Simulation summary

We ran r2SCAN+rVV10 on phenol adsorbed on Ru(0001), with a full layer of H in fcc hollows (undissociated, 0.99 molecules/nm²) and found that its shortest nonbonded distance from adsorbate O to surface Ru is 3.49 Å.